Relaxed structures from a DFT study of these cases:
- a Ga vacancy with added H near the interface of pseudomorphic Al0.25Ga0.75N on GaN(0001)
- a Ga vacancy near the interface of pseudomorphic Al0.25Ga0.75N on GaN(0001)

They can include metastable forms and reference structures, such as a clean host or a free molecule. Learned potentials proposed many of the starting structures, and made any amorphous part.

A periodic cell (Al20Ga139HN160, charge +1, net moment 3 μB), relaxed in r2SCAN:
320
Lattice="12.7344 0 0 0 11.0283 0 0 0 25.7721" pbc="T T T"
N 3.182 1.839 0.67
N 6.365 1.841 0.716
N 9.549 1.84 0.671
N 12.732 1.841 0.716
N 1.588 4.596 0.716
N 4.775 4.595 0.716
N 7.955 4.596 0.715
N 11.142 4.596 0.716
N 3.182 7.356 0.717
N 6.365 7.353 0.67
N 9.548 7.355 0.715
N 12.732 7.354 0.67
N 1.591 10.11 0.715
N 4.772 10.11 0.717
N 7.959 10.11 0.716
N 11.139 10.11 0.716
Ga 1.595 0.923 1.343
Ga 4.768 0.923 1.344
Ga 7.962 0.924 1.344
Ga 11.136 0.923 1.343
Ga 3.181 3.671 1.343
Ga 9.549 3.672 1.343
Ga 1.584 6.437 1.343
Ga 4.779 6.438 1.343
Ga 7.952 6.438 1.344
Ga 11.146 6.438 1.343
Ga 6.365 9.185 1.343
Ga 12.732 9.186 1.343
Ga 6.365 3.678 1.355
Ga 12.732 3.677 1.355
Ga 3.181 9.192 1.355
Ga 9.549 9.191 1.355
N 1.592 0.921 3.296
N 4.772 0.921 3.297
N 7.959 0.921 3.297
N 11.139 0.921 3.296
N 3.182 3.675 3.297
N 6.365 3.677 3.304
N 9.549 3.675 3.297
N 12.732 3.677 3.304
N 1.588 6.436 3.297
N 4.775 6.435 3.297
N 7.955 6.435 3.297
N 11.142 6.436 3.297
N 3.182 9.191 3.304
N 6.365 9.189 3.297
N 9.549 9.191 3.304
N 12.732 9.189 3.296
Ga 3.182 1.839 3.937
Ga 6.365 1.838 3.933
Ga 9.549 1.839 3.936
Ga 12.733 1.838 3.933
Ga 1.591 4.597 3.933
Ga 4.773 4.597 3.934
Ga 7.958 4.597 3.934
Ga 11.14 4.597 3.933
Ga 3.182 7.353 3.933
Ga 6.365 7.353 3.937
Ga 9.549 7.352 3.934
Ga 12.733 7.354 3.936
Ga 1.589 10.111 3.933
Ga 4.774 10.111 3.934
Ga 7.956 10.111 3.933
Ga 11.142 10.111 3.933
N 3.182 1.839 5.89
N 6.365 1.839 5.888
N 9.549 1.839 5.89
N 12.733 1.839 5.888
N 1.591 4.596 5.888
N 4.774 4.597 5.889
N 7.958 4.597 5.889
N 11.141 4.596 5.888
N 3.182 7.353 5.889
N 6.366 7.353 5.891
N 9.549 7.353 5.889
N 12.733 7.353 5.89
N 1.59 10.111 5.888
N 4.774 10.11 5.889
N 7.957 10.11 5.889
N 11.141 10.11 5.888
Ga 1.59 0.92 6.522
Ga 4.774 0.92 6.522
Ga 7.957 0.92 6.521
Ga 11.142 0.92 6.521
Ga -0.001 3.677 6.521
Ga 3.182 3.677 6.522
Ga 6.365 3.677 6.522
Ga 9.549 3.677 6.521
Ga 1.591 6.434 6.521
Ga 4.773 6.434 6.523
Ga 7.958 6.434 6.523
Ga 11.141 6.434 6.521
Ga -0.001 9.192 6.521
Ga 3.182 9.191 6.522
Ga 6.365 9.192 6.523
Ga 9.549 9.191 6.522
N 1.59 0.92 8.478
N 4.773 0.919 8.478
N 7.957 0.92 8.477
N 11.142 0.92 8.477
N 0 3.676 8.479
N 3.182 3.677 8.478
N 6.365 3.677 8.482
N 9.549 3.677 8.478
N 1.591 6.434 8.478
N 4.774 6.435 8.48
N 7.958 6.434 8.481
N 11.141 6.435 8.479
N -0.001 9.192 8.477
N 3.182 9.191 8.481
N 6.365 9.191 8.48
N 9.549 9.191 8.482
Ga -0.001 1.838 9.11
Ga 3.182 1.839 9.108
Ga 6.365 1.836 9.109
Ga 9.55 1.837 9.106
Ga 1.592 4.596 9.11
Ga 4.771 4.596 9.108
Ga 7.959 4.596 9.108
Ga 11.142 4.596 9.106
Ga 0.001 7.354 9.106
Ga 3.182 7.352 9.11
Ga 6.365 7.353 9.109
Ga 9.55 7.352 9.109
Ga 1.589 10.111 9.111
Ga 4.774 10.111 9.111
Ga 7.956 10.112 9.108
Ga 11.144 10.112 9.108
N -0.001 1.836 11.069
N 3.182 1.839 11.065
N 6.365 1.834 11.069
N 9.55 1.836 11.062
N 1.593 4.597 11.07
N 4.769 4.598 11.068
N 7.96 4.596 11.072
N 11.142 4.596 11.065
N 0.002 7.354 11.063
N 3.182 7.351 11.07
N 6.367 7.353 11.071
N 9.551 7.351 11.072
N 1.588 10.111 11.07
N 4.775 10.111 11.07
N 7.954 10.114 11.068
N 11.146 10.113 11.068
Ga 1.592 0.92 11.703
Ga 4.77 0.92 11.702
Ga 7.959 0.923 11.702
Ga 11.141 0.922 11.701
Ga 0.001 3.676 11.691
Ga 3.181 3.674 11.703
Ga 6.36 3.674 11.682
Ga 9.555 3.672 11.692
Ga 1.59 6.434 11.702
Ga 4.772 6.433 11.699
Ga 7.958 6.434 11.691
Ga 11.149 6.432 11.692
Ga -0.001 9.19 11.702
Ga 3.181 9.191 11.692
Ga 6.365 9.194 11.699
Ga 9.55 9.198 11.682
N 0 3.676 13.643
N 6.359 3.675 13.633
N 3.181 9.19 13.644
N 9.547 9.198 13.633
N 1.621 0.937 13.667
N 4.741 0.937 13.667
N 7.987 0.941 13.669
N 11.111 0.939 13.666
N 3.182 3.641 13.668
N 9.557 3.64 13.656
N 11.178 6.447 13.656
N 1.56 6.451 13.667
N 4.804 6.451 13.666
N 7.929 6.451 13.68
N 6.366 9.157 13.667
N 12.731 9.155 13.668
Ga 7.959 4.591 14.236
Al 6.361 7.356 14.238
Ga 9.555 7.355 14.236
Ga 0.001 1.839 14.277
Al 3.18 1.838 14.267
Ga 6.362 1.838 14.274
Al 9.55 1.839 14.263
Ga 1.591 4.596 14.278
Ga 4.771 4.594 14.276
Ga 11.145 4.594 14.271
Al 0 7.354 14.263
Ga 3.179 7.354 14.276
Ga 1.589 10.11 14.28
Ga 4.77 10.111 14.276
Ga 7.958 10.113 14.276
Ga 11.142 10.113 14.274
N 3.179 1.837 16.164
N 9.553 1.832 16.164
N 0.004 1.877 16.238
N 6.354 1.859 16.238
N 7.925 4.331 16.163
N 1.561 4.58 16.239
N 4.797 4.578 16.24
N 11.182 4.574 16.237
N 0.01 7.355 16.163
N 3.186 7.388 16.238
N 6.317 7.382 16.151
N 9.765 7.514 16.162
N 1.623 10.091 16.24
N 4.742 10.085 16.238
N 7.985 10.099 16.241
N 11.122 10.107 16.237
H 7.15 6.901 16.502
Ga 1.596 0.92 16.846
Ga 4.752 0.913 16.847
Ga 7.959 0.933 16.849
Al 0.011 3.673 16.843
Ga 3.171 3.664 16.848
Ga 1.593 6.434 16.847
Ga 0.004 9.187 16.847
Al 3.179 9.189 16.843
Ga 11.151 0.933 16.85
Al 6.307 3.642 16.864
Ga 9.595 3.655 16.866
Ga 4.753 6.42 16.859
Ga 11.189 6.408 16.866
Ga 6.366 9.216 16.859
Al 9.553 9.259 16.864
N 6.355 3.674 18.74
N 12.732 3.678 18.734
N 3.179 9.191 18.734
N 9.547 9.203 18.74
N 1.622 0.94 18.802
N 4.736 0.939 18.802
N 7.989 0.941 18.804
N 11.111 0.941 18.803
N 3.181 3.64 18.803
N 9.557 3.635 18.808
N 11.182 6.449 18.807
N 1.557 6.452 18.802
N 4.798 6.453 18.805
N 6.361 9.162 18.805
N 12.731 9.153 18.802
N 7.924 6.454 19.038
Ga 0.002 1.848 19.416
Al 3.178 1.84 19.413
Ga 6.359 1.835 19.42
Al 9.552 1.831 19.417
Ga 7.952 4.546 19.417
Ga 1.584 4.593 19.416
Ga 4.771 4.594 19.425
Ga 11.154 4.589 19.427
Al 0.007 7.356 19.415
Ga 3.17 7.364 19.418
Al 6.313 7.383 19.431
Ga 9.59 7.383 19.416
Ga 1.594 10.11 19.414
Ga 4.755 10.114 19.418
Ga 7.958 10.112 19.425
Ga 11.145 10.114 19.42
N 3.181 1.84 21.298
N 9.549 1.838 21.3
N -0.001 7.354 21.299
N 6.357 7.358 21.311
N 6.363 1.876 21.37
N 12.733 1.878 21.369
N 1.556 4.578 21.369
N 4.804 4.578 21.372
N 7.924 4.571 21.373
N 11.174 4.577 21.374
N 3.18 7.392 21.369
N 9.554 7.395 21.373
N 1.622 10.092 21.367
N 4.739 10.092 21.369
N 7.988 10.094 21.372
N 11.108 10.093 21.369
Ga 1.596 0.924 21.98
Ga 4.763 0.925 21.982
Ga 7.963 0.927 21.983
Ga 11.136 0.925 21.982
Al 0 3.676 21.982
Ga 3.178 3.668 21.982
Al 6.359 3.674 21.983
Ga 9.554 3.666 21.985
Ga 1.582 6.437 21.982
Ga 4.77 6.435 21.988
Ga 7.95 6.438 21.979
Ga 11.154 6.437 21.985
Ga -0.001 9.184 21.981
Al 3.179 9.192 21.981
Ga 6.363 9.194 21.988
Al 9.55 9.199 21.983
N 1.624 0.941 23.931
N 4.738 0.941 23.932
N 7.991 0.941 23.933
N 11.105 0.941 23.932
N 3.181 3.637 23.932
N 9.548 3.637 23.933
N 6.364 3.677 23.869
N 12.732 3.678 23.869
N 1.554 6.455 23.932
N 4.807 6.455 23.934
N 7.922 6.455 23.928
N 11.175 6.455 23.932
N 3.181 9.192 23.869
N 6.364 9.152 23.934
N 9.548 9.192 23.869
N 12.732 9.151 23.931
Al 3.181 1.839 24.548
Ga 6.364 1.843 24.541
Al 9.549 1.839 24.549
Ga 12.733 1.844 24.54
Ga 1.585 4.594 24.541
Ga 4.776 4.593 24.541
Ga 7.952 4.594 24.54
Ga 11.145 4.594 24.541
Ga 3.18 7.359 24.541
Al 6.365 7.354 24.548
Ga 9.548 7.359 24.54
Al 12.733 7.354 24.549
Ga 1.593 10.109 24.539
Ga 4.767 10.109 24.541
Ga 7.961 10.109 24.542
Ga 11.137 10.109 24.54

A periodic cell (Al20Ga139HN160, net moment 2 μB), relaxed in r2SCAN:
320
Lattice="12.7344 0 0 0 11.0283 0 0 0 25.7721" pbc="T T T"
N 3.182 1.839 0.67
N 6.366 1.841 0.715
N 9.55 1.839 0.67
N 12.733 1.841 0.715
N 1.589 4.595 0.715
N 4.776 4.595 0.715
N 7.956 4.595 0.715
N 11.143 4.595 0.715
N 3.182 7.355 0.715
N 6.366 7.353 0.669
N 9.549 7.355 0.715
N 12.733 7.353 0.669
N 1.592 10.109 0.715
N 4.772 10.109 0.715
N 7.959 10.109 0.714
N 11.139 10.109 0.715
Ga 1.595 0.923 1.341
Ga 4.769 0.923 1.34
Ga 7.963 0.923 1.34
Ga 11.136 0.923 1.34
Ga 3.182 3.671 1.34
Ga 9.549 3.671 1.341
Ga 1.585 6.437 1.34
Ga 4.779 6.437 1.34
Ga 7.952 6.437 1.341
Ga 11.146 6.437 1.341
Ga 6.366 9.185 1.34
Ga 12.733 9.185 1.34
Ga 6.365 3.677 1.352
Ga 12.733 3.677 1.352
Ga 3.182 9.191 1.352
Ga 9.549 9.191 1.352
N 1.592 0.921 3.295
N 4.772 0.921 3.295
N 7.959 0.921 3.295
N 11.139 0.921 3.295
N 3.182 3.675 3.295
N 6.366 3.677 3.302
N 9.549 3.675 3.295
N 12.733 3.677 3.303
N 1.588 6.435 3.295
N 4.776 6.435 3.295
N 7.956 6.435 3.295
N 11.143 6.435 3.295
N 3.182 9.191 3.302
N 6.366 9.189 3.295
N 9.549 9.191 3.302
N 12.733 9.189 3.295
Ga -0.001 1.838 3.933
Ga 3.182 1.839 3.937
Ga 6.366 1.838 3.933
Ga 9.55 1.839 3.936
Ga 1.591 4.596 3.933
Ga 4.773 4.596 3.933
Ga 7.959 4.596 3.933
Ga 11.141 4.596 3.933
Ga -0.001 7.353 3.937
Ga 3.182 7.352 3.933
Ga 6.366 7.353 3.936
Ga 9.55 7.352 3.933
Ga 1.59 10.111 3.933
Ga 4.775 10.111 3.933
Ga 7.957 10.111 3.933
Ga 11.142 10.111 3.933
N -0.001 1.838 5.888
N 3.182 1.839 5.889
N 6.366 1.838 5.887
N 9.55 1.839 5.889
N 1.591 4.596 5.887
N 4.774 4.596 5.887
N 7.958 4.596 5.887
N 11.142 4.596 5.887
N -0.001 7.353 5.889
N 3.182 7.353 5.887
N 6.366 7.353 5.889
N 9.55 7.353 5.887
N 1.59 10.11 5.888
N 4.774 10.11 5.887
N 7.958 10.11 5.887
N 11.142 10.11 5.887
Ga 1.59 0.919 6.526
Ga 4.774 0.919 6.525
Ga 7.957 0.92 6.524
Ga 11.142 0.92 6.525
Ga -0.001 3.676 6.525
Ga 3.182 3.677 6.525
Ga 6.366 3.677 6.524
Ga 9.55 3.677 6.524
Ga 1.591 6.434 6.525
Ga 4.774 6.434 6.524
Ga 7.958 6.434 6.524
Ga 11.141 6.434 6.524
Ga -0.001 9.191 6.525
Ga 3.182 9.191 6.525
Ga 6.366 9.192 6.524
Ga 9.55 9.191 6.524
N 1.59 0.919 8.48
N 4.774 0.919 8.478
N 7.957 0.92 8.477
N 11.142 0.92 8.479
N 0 3.676 8.48
N 3.182 3.676 8.478
N 6.366 3.676 8.479
N 9.55 3.677 8.477
N 1.591 6.433 8.478
N 4.774 6.434 8.477
N 7.958 6.434 8.477
N 11.142 6.434 8.477
N -0.001 9.191 8.479
N 3.182 9.191 8.481
N 6.366 9.192 8.477
N 9.55 9.192 8.48
Ga -0.001 1.837 9.118
Ga 3.183 1.838 9.116
Ga 6.366 1.837 9.116
Ga 9.55 1.838 9.114
Ga 1.592 4.596 9.117
Ga 4.772 4.596 9.114
Ga 7.959 4.596 9.114
Ga 11.141 4.596 9.114
Ga 0 7.353 9.114
Ga 3.182 7.352 9.117
Ga 6.366 7.353 9.112
Ga 9.55 7.352 9.114
Ga 1.59 10.11 9.119
Ga 4.775 10.111 9.117
Ga 7.957 10.112 9.114
Ga 11.143 10.111 9.117
N -0.001 1.835 11.073
N 3.183 1.838 11.068
N 6.366 1.835 11.071
N 9.55 1.838 11.065
N 1.593 4.597 11.073
N 4.771 4.596 11.067
N 7.96 4.596 11.068
N 11.141 4.596 11.067
N 0.001 7.353 11.066
N 3.182 7.35 11.071
N 6.366 7.353 11.063
N 9.551 7.351 11.069
N 1.589 10.11 11.075
N 4.776 10.111 11.071
N 7.956 10.114 11.068
N 11.145 10.112 11.072
Ga 1.593 0.919 11.713
Ga 4.773 0.92 11.713
Ga 7.959 0.922 11.712
Ga 11.139 0.921 11.712
Ga -0.001 3.676 11.7
Ga 3.183 3.674 11.712
Ga 6.364 3.677 11.695
Ga 9.551 3.675 11.707
Ga 1.59 6.435 11.713
Ga 4.776 6.433 11.707
Ga 7.957 6.435 11.704
Ga 11.144 6.434 11.707
Ga 3.184 9.19 11.703
Ga 6.367 9.191 11.707
Ga 9.549 9.193 11.696
Ga 12.733 9.188 11.713
N 0 3.675 13.648
N 6.362 3.679 13.639
N 9.546 9.195 13.639
N 1.622 0.935 13.673
N 4.743 0.936 13.673
N 7.988 0.943 13.673
N 11.109 0.939 13.672
N 3.182 3.639 13.672
N 9.554 3.643 13.662
N 4.806 6.447 13.661
N 11.174 6.448 13.662
N 1.561 6.451 13.673
N 7.931 6.45 13.664
N 3.185 9.188 13.651
N 6.371 9.158 13.662
N 12.731 9.154 13.674
Ga -0.001 1.838 14.287
Al 3.183 1.836 14.275
Ga 6.364 1.845 14.288
Al 9.549 1.845 14.274
Ga 1.591 4.595 14.287
Ga 4.775 4.596 14.286
Ga 7.958 4.607 14.279
Ga 11.142 4.596 14.282
Ga 3.189 7.349 14.291
Al 6.373 7.349 14.273
Ga 9.541 7.349 14.281
Al 12.73 7.351 14.275
Ga 1.592 10.106 14.289
Ga 4.78 10.105 14.291
Ga 7.958 10.112 14.286
Ga 11.136 10.109 14.288
N 6.246 7.423 16.125
N 3.178 1.837 16.171
N 9.556 1.838 16.172
N 0.004 1.875 16.245
N 6.354 1.869 16.247
N 7.925 4.393 16.184
N 1.559 4.576 16.245
N 4.793 4.574 16.245
N 11.182 4.574 16.244
N 0.007 7.35 16.172
N 3.178 7.382 16.248
N 9.711 7.485 16.185
N 1.623 10.088 16.247
N 4.742 10.096 16.248
N 7.987 10.107 16.246
N 11.116 10.106 16.247
Ga 1.597 0.918 16.849
Ga 7.96 0.935 16.849
Al 0.005 3.674 16.846
Al 3.187 9.185 16.844
Ga 12.732 9.182 16.848
Ga 4.76 0.918 16.851
Ga 11.143 0.931 16.852
Ga 3.176 3.667 16.85
Al 6.334 3.67 16.857
Ga 9.57 3.676 16.859
Ga 1.589 6.431 16.852
Ga 4.794 6.427 16.856
Ga 11.155 6.42 16.858
Ga 6.381 9.18 16.856
Al 9.541 9.224 16.857
H 7.941 6.445 17.841
N 6.357 3.676 18.745
N 12.733 3.676 18.739
N 3.182 9.189 18.738
N 9.547 9.2 18.744
N 1.623 0.938 18.808
N 4.737 0.94 18.81
N 7.99 0.944 18.809
N 11.11 0.941 18.81
N 3.18 3.638 18.809
N 9.555 3.639 18.812
N 4.803 6.45 18.814
N 11.178 6.449 18.811
N 1.557 6.45 18.809
N 6.366 9.159 18.814
N 12.732 9.152 18.807
N 7.927 6.452 18.867
Ga 0.001 1.846 19.415
Al 3.18 1.839 19.413
Ga 6.362 1.842 19.416
Al 9.551 1.837 19.413
Ga 1.584 4.591 19.416
Ga 4.773 4.593 19.42
Ga 7.951 4.567 19.414
Ga 11.151 4.591 19.421
Al 0.002 7.353 19.412
Ga 3.179 7.359 19.413
Al 6.342 7.368 19.416
Ga 9.572 7.374 19.413
Ga 1.596 10.106 19.411
Ga 4.765 10.109 19.413
Ga 7.96 10.113 19.419
Ga 11.139 10.111 19.415
N 3.181 1.839 21.302
N 9.549 1.839 21.302
N 6.366 7.353 21.301
N 12.733 7.353 21.301
N -0.001 1.877 21.372
N 6.365 1.877 21.372
N 1.557 4.577 21.373
N 4.805 4.577 21.376
N 7.924 4.577 21.368
N 11.174 4.577 21.375
N 3.182 7.391 21.372
N 9.549 7.392 21.367
N 1.623 10.091 21.37
N 4.74 10.091 21.372
N 7.99 10.093 21.375
N 11.108 10.092 21.372
Ga 1.597 0.923 21.976
Ga 4.766 0.923 21.977
Ga 7.964 0.925 21.978
Ga 11.135 0.924 21.977
Al -0.001 3.677 21.979
Ga 3.18 3.669 21.978
Al 6.364 3.677 21.978
Ga 9.549 3.669 21.977
Ga 1.584 6.438 21.977
Ga 4.779 6.438 21.977
Ga 7.951 6.438 21.977
Ga 11.148 6.439 21.977
Ga -0.001 9.184 21.976
Al 3.181 9.191 21.976
Ga 6.365 9.185 21.977
Al 9.549 9.192 21.977
N 1.625 0.94 23.932
N 4.739 0.94 23.932
N 7.992 0.941 23.933
N 11.106 0.94 23.932
N 3.182 3.636 23.933
N 9.549 3.637 23.932
N 6.366 3.677 23.869
N 12.733 3.677 23.87
N 1.555 6.454 23.932
N 4.809 6.455 23.932
N 7.923 6.454 23.931
N 11.175 6.455 23.932
N 3.182 9.191 23.869
N 6.365 9.151 23.932
N 9.549 9.191 23.869
N 12.733 9.151 23.932
Al 3.182 1.839 24.544
Ga 6.365 1.843 24.536
Al 9.549 1.839 24.545
Ga 12.733 1.843 24.536
Ga 1.586 4.594 24.536
Ga 4.777 4.594 24.535
Ga 7.953 4.594 24.536
Ga 11.145 4.594 24.536
Ga 3.182 7.358 24.535
Al 6.365 7.353 24.544
Ga 9.55 7.358 24.536
Al 12.733 7.353 24.544
Ga 1.594 10.108 24.535
Ga 4.77 10.108 24.535
Ga 7.961 10.108 24.535
Ga 11.137 10.108 24.535

A periodic cell (Al20Ga139HN160, charge +4), relaxed in HSE06:
320
Lattice="12.7344 0 0 0 11.0283 0 0 0 25.7721" pbc="T T T"
N 0.012 1.839 0.723
N 3.197 1.838 0.678
N 6.379 1.841 0.726
N 9.561 1.838 0.682
N 1.603 4.594 0.723
N 4.79 4.597 0.719
N 7.968 4.597 0.719
N 11.155 4.595 0.723
N 0.012 7.351 0.677
N 3.2 7.352 0.718
N 6.382 7.35 0.669
N 9.56 7.352 0.717
N 1.608 10.107 0.724
N 4.789 10.105 0.718
N 7.971 10.106 0.717
N 11.151 10.107 0.722
Ga 1.608 0.921 1.353
Ga 4.781 0.919 1.353
Ga 7.975 0.919 1.355
Ga 11.149 0.921 1.354
Ga 0.012 3.675 1.366
Ga 3.196 3.67 1.353
Ga 6.378 3.678 1.367
Ga 9.561 3.671 1.355
Ga 1.6 6.436 1.352
Ga 4.794 6.437 1.355
Ga 7.965 6.437 1.357
Ga 11.158 6.437 1.353
Ga 0.012 9.184 1.352
Ga 3.197 9.188 1.366
Ga 6.379 9.181 1.354
Ga 9.56 9.189 1.366
N 1.598 0.917 3.303
N 4.779 0.914 3.304
N 7.965 0.914 3.305
N 11.145 0.917 3.303
N 0.004 3.673 3.31
N 3.191 3.672 3.304
N 6.372 3.675 3.314
N 9.553 3.672 3.305
N 1.596 6.432 3.304
N 4.784 6.432 3.307
N 7.96 6.432 3.308
N 11.147 6.432 3.304
N 0.004 9.185 3.301
N 3.19 9.186 3.314
N 6.372 9.182 3.306
N 9.554 9.185 3.313
Ga 0.004 1.834 3.936
Ga 3.187 1.834 3.937
Ga 6.371 1.833 3.934
Ga 9.556 1.834 3.939
Ga 1.596 4.593 3.935
Ga 4.778 4.594 3.941
Ga 7.965 4.594 3.943
Ga 11.146 4.593 3.936
Ga 0.004 7.35 3.938
Ga 3.189 7.347 3.941
Ga 6.372 7.349 3.949
Ga 9.554 7.347 3.942
Ga 1.594 10.106 3.935
Ga 4.782 10.104 3.941
Ga 7.961 10.104 3.941
Ga 11.148 10.106 3.935
N 3.181 1.831 5.893
N 6.366 1.832 5.892
N 9.55 1.832 5.896
N 12.732 1.832 5.894
N 1.587 4.59 5.893
N 4.772 4.594 5.905
N 7.958 4.594 5.906
N 11.141 4.59 5.893
N 3.184 7.343 5.905
N 6.365 7.346 5.914
N 9.545 7.344 5.906
N 12.731 7.347 5.895
N 1.588 10.103 5.893
N 4.778 10.1 5.904
N 7.954 10.1 5.905
N 11.141 10.103 5.894
Ga 1.587 0.913 6.516
Ga 4.772 0.915 6.512
Ga 7.957 0.915 6.514
Ga 11.142 0.911 6.518
Ga 3.175 3.669 6.513
Ga 6.364 3.667 6.513
Ga 9.553 3.669 6.516
Ga 12.731 3.669 6.518
Ga 1.584 6.425 6.516
Ga 4.773 6.429 6.531
Ga 7.955 6.428 6.533
Ga 11.142 6.425 6.517
Ga 3.176 9.186 6.514
Ga 6.365 9.182 6.533
Ga 9.552 9.186 6.517
Ga 12.731 9.184 6.519
N 1.58 0.91 8.48
N 4.765 0.913 8.477
N 7.953 0.912 8.48
N 11.137 0.907 8.484
N 3.167 3.667 8.477
N 6.358 3.662 8.482
N 9.549 3.667 8.482
N 12.723 3.669 8.487
N 1.575 6.423 8.482
N 4.771 6.429 8.523
N 7.944 6.428 8.526
N 11.134 6.423 8.483
N 3.168 9.184 8.482
N 6.36 9.175 8.526
N 9.548 9.183 8.486
N 12.723 9.179 8.487
Ga 3.168 1.828 9.091
Ga 6.358 1.821 9.093
Ga 9.549 1.828 9.093
Ga 12.725 1.83 9.101
Ga 1.578 4.587 9.1
Ga 4.759 4.568 9.082
Ga 7.954 4.567 9.087
Ga 11.136 4.59 9.105
Ga 3.153 7.35 9.088
Ga 6.356 7.343 9.123
Ga 9.557 7.35 9.094
Ga 12.72 7.344 9.104
Ga 1.574 10.104 9.099
Ga 4.751 10.111 9.086
Ga 7.967 10.11 9.093
Ga 11.139 10.102 9.107
N 3.16 1.824 11.061
N 6.354 1.814 11.066
N 9.549 1.824 11.062
N 12.72 1.829 11.072
N 1.574 4.59 11.074
N 4.747 4.556 11.054
N 7.953 4.553 11.062
N 11.127 4.599 11.084
N 3.135 7.348 11.062
N 9.555 7.349 11.072
N 12.707 7.343 11.08
N 1.569 10.1 11.071
N 4.743 10.114 11.06
N 7.97 10.115 11.071
N 11.13 10.096 11.084
N 6.35 7.338 11.28
Ga 4.663 6.368 11.622
Ga 8.028 6.365 11.63
Ga 6.354 9.283 11.629
Ga 1.572 0.908 11.688
Ga 4.747 0.924 11.682
Ga 7.96 0.929 11.685
Ga 11.135 0.907 11.691
Ga 3.147 3.648 11.684
Ga 6.345 3.648 11.66
Ga 9.559 3.646 11.684
Ga 12.717 3.665 11.682
Ga 1.548 6.421 11.695
Ga 11.132 6.428 11.715
Ga 3.155 9.186 11.675
Ga 9.548 9.18 11.696
Ga 12.721 9.179 11.697
Al 6.338 7.335 13.508
N 6.335 3.651 13.621
N 12.709 3.673 13.648
N 4.748 6.42 13.645
N 3.167 9.177 13.641
N 1.603 0.923 13.663
N 4.725 0.92 13.662
N 7.979 0.931 13.666
N 11.103 0.919 13.666
N 3.157 3.629 13.663
N 9.544 3.623 13.658
N 1.522 6.444 13.677
N 7.917 6.401 13.662
N 11.107 6.459 13.727
N 12.719 9.144 13.674
N 6.358 9.173 13.655
N 9.528 9.161 13.686
Al 3.159 1.823 14.239
Ga 6.346 1.815 14.249
Al 9.552 1.823 14.245
Ga 7.935 4.537 14.212
Ga 4.752 4.568 14.231
Ga 3.146 7.347 14.239
Ga 4.75 10.096 14.239
Ga 12.722 1.832 14.263
Ga 1.566 4.585 14.262
Ga 11.124 4.586 14.272
Ga 9.466 7.336 14.293
Al 12.695 7.351 14.268
Ga 1.574 10.103 14.268
Ga 7.952 10.114 14.25
Ga 11.14 10.101 14.266
N 3.163 1.822 16.146
N 6.344 1.841 16.228
N 9.57 1.831 16.155
N 0.003 1.876 16.231
N 7.905 4.413 16.173
N 1.549 4.58 16.235
N 4.793 4.55 16.214
N 3.161 7.383 16.219
N 12.676 7.356 16.177
N 1.624 10.078 16.236
N 4.741 10.071 16.218
N 8.005 10.127 16.232
N 11.124 10.091 16.235
N 11.155 4.589 16.25
H 7.861 5.385 16.46
N 9.387 7.382 16.459
Ga 1.582 0.908 16.842
Ga 4.728 0.946 16.832
Ga 11.161 0.93 16.839
Ga 7.986 0.991 16.839
Ga 3.127 3.619 16.837
Al 6.328 3.619 16.823
Ga 9.576 3.642 16.826
Al 12.73 3.669 16.84
Ga 1.515 6.428 16.842
Al 3.171 9.187 16.846
Ga 4.457 6.239 16.931
Ga 11.164 6.4 16.916
Ga 0.006 9.188 16.858
Al 9.575 9.319 16.894
Ga 6.382 9.544 16.946
N 8.173 7.143 17.092
N 8.11 6.952 18.339
N 0.018 3.689 18.73
N 6.371 3.674 18.713
N 3.202 9.194 18.727
N 1.641 0.945 18.794
N 4.739 0.943 18.785
N 8.008 0.964 18.796
N 11.152 0.956 18.791
N 9.589 3.633 18.786
N 3.205 3.65 18.788
N 11.243 6.449 18.834
N 1.598 6.458 18.791
N 4.85 6.455 18.755
N 0.027 9.158 18.807
N 6.375 9.224 18.794
N 9.606 9.281 18.756
Al 6.343 7.435 19.332
Al 3.184 1.848 19.421
Ga 6.352 1.798 19.43
Al 9.606 1.806 19.422
Ga 0.034 1.864 19.426
Ga 1.601 4.597 19.425
Ga 4.793 4.571 19.445
Al 0.063 7.369 19.439
Ga 3.181 7.391 19.44
Ga 9.741 7.473 19.434
Ga 1.615 10.122 19.427
Ga 11.21 10.155 19.447
Ga 7.975 4.23 19.52
Ga 11.193 4.589 19.452
Ga 4.734 10.137 19.451
Ga 8.017 10.153 19.463
N 6.42 7.348 21.194
N 3.206 1.845 21.296
N 9.571 1.846 21.295
N 0.033 7.36 21.308
N 9.577 7.399 21.336
N 0.023 1.883 21.368
N 6.385 1.883 21.361
N 1.583 4.584 21.364
N 4.83 4.584 21.362
N 7.947 4.575 21.357
N 11.197 4.58 21.379
N 3.22 7.394 21.362
N 1.651 10.096 21.367
N 4.766 10.094 21.372
N 8.014 10.103 21.377
N 11.141 10.101 21.378
Ga 1.62 0.928 21.997
Ga 4.779 0.93 22.006
Ga 7.988 0.938 22.008
Ga 11.165 0.932 22.006
Al 0.03 3.678 22
Ga 3.194 3.668 21.999
Al 6.364 3.672 22.012
Ga 9.603 3.659 22.022
Ga 1.612 6.438 22.003
Ga 4.819 6.446 21.975
Ga 11.189 6.441 22
Ga 7.981 6.456 21.968
Ga 0.031 9.189 22.006
Al 3.202 9.197 22
Ga 6.393 9.184 21.98
Al 9.581 9.208 21.998
N 1.644 0.942 23.935
N 4.76 0.94 23.937
N 8.009 0.942 23.938
N 11.124 0.944 23.939
N 3.204 3.64 23.933
N 9.566 3.64 23.941
N 0.019 3.68 23.875
N 6.385 3.678 23.874
N 1.581 6.455 23.936
N 4.838 6.458 23.91
N 7.943 6.454 23.9
N 11.194 6.457 23.931
N 6.386 9.144 23.913
N 0.02 9.155 23.94
N 3.202 9.191 23.873
N 9.569 9.19 23.869
Ga 0.019 1.847 24.558
Al 3.2 1.84 24.564
Ga 6.383 1.843 24.564
Al 9.567 1.837 24.571
Ga 1.605 4.595 24.558
Ga 4.796 4.599 24.553
Ga 7.97 4.598 24.555
Ga 11.17 4.597 24.56
Al 0.021 7.356 24.563
Ga 3.207 7.36 24.552
Al 6.388 7.352 24.555
Ga 9.569 7.36 24.552
Ga 1.616 10.11 24.558
Ga 4.789 10.104 24.552
Ga 7.98 10.105 24.551
Ga 11.157 10.109 24.557
